Computed values

We ran PBEsol on r2SCAN+rVV10 geometries on an unsupported 6-cation-layer (001) slab cleaved from ferroelectric o-Hf$_{0.5}$Zr$_{0.5}$O$_2$ (Pca21) (polar axis c, Hf and Zr in alternate planes, 1×2 cell, with 2 × (OH⁻ added on the positive face and H⁺ added on the negative face), doped with 2 Y for Hf and 1 O vacancy per 53 Å² cell, dopants in the outermost cation layer at the polarization's positive face) (remark: not checked against measurements; includes a lasting rearrangement of the host) and found that its solution energy relative to bixbyite Y$_2$O$_3$ and monoclinic HfO$_2$ is -0.261 eV per Y.